DFT results

With r²SCAN+rVV10, we obtain for initially bare ZrN(100), after adsorbing 4.8 I per nm² (0.84 nm² cell) (remark: from a provisional projection) an avg. ICOHP (Zr–N back bonds, intact), before modification, surface Zr binding 1 added I of -3.69 eV and a mean ICOHP of remaining zirconium–nitrogen back bonds after the modification at surface Zr attached to 1 added I of -3.34 eV.